First-principles data

MnFeCo₂ [No. 225] | PBE | magnetic moment: 2.2 Bohr magnetons per atom
Mn₂Ir₄AlSb [No. 123] | r2SCAN | maximum atomic magnetic moment μ_max: 3.96 μB | magnetization: 0.00 T | absolute value of the spin polarization at EF: 0.0 % | FM stabilisation energy against the most favourable competing order: -48.7 meV per magnetic atom
Na₂CrS₂ [No. 36] | PBE | magnetic moment: 0.0 Bohr magnetons per atom
VBr₄ [No. 65], double counting: following, kelvin: 600 | PBEsol+DMFT at 600 K | magnetic-ion share of the DOS at whichever edge of that gap has the smaller share: 0.0 %
Y₄RhSi₃ [No. 12] | r2SCAN | crystallographic density Dx: 5.12 g cm⁻³ | decomposition energy ΔEd (compound minus competing phases): 95 meV per atom | E_coh: 5.32 eV/atom | DOS at the Fermi level: 0.39 per eV per atom
rutile TiO₂ | PBE | magnetic moment: 0.0 Bohr magnetons per atom
La2Ir5B4 [Fmmm] | PBE | ΔEf: -0.7 eV/atom
LaGdCoAlO6 [P-1] | r2SCAN+U (remark: the magnetic order is undecided) | magnetic moment: 0.0 Bohr magnetons per atom
BaSc₂Se₄ [No. 63] | r2SCAN+rVV10 (remark: the crystal is unstable) | energy to release solid Se: 2.18 eV per Se atom
EuBi₂S₄ [No. 166] | r2SCAN | volume per atom: 27 Å³ per atom
Y₂FeGa₆ [No. 225], transition: Curie | r2SCAN linear response | spin-wave bandwidth (linear response): 128 meV
CsTaB2O6 [Pmn21] | HSE06 | theoretical minimum direct energy gap: 5.29 eV